DFT results

When Li2Zn2GeTe5 (space group C2) is calculated with r2SCAN with spin-orbit coupling, the r2SCAN valence-band split-off energy is 0.830 eV, the VB-edge spin splitting Δv from r2SCAN is 12 meV, the valence-band-edge Rashba constant calculated with r²SCAN is 0.33 eV Å, the fraction of the valence-band-edge spin texture along a single axis (r2SCAN) is 95 % and the r²SCAN-calculated overall uniaxial share of spin polarisation at the valence band edge is 80 %.

When Na3VOS3 (space group Cmc21) (gap: HSE06, wavelength: 589, thickness: 500) is calculated with r2SCAN+rVV10 with independent particles and HSE06's gap, the electronic contribution to the relative permittivity at the independent-particle level is 4.60.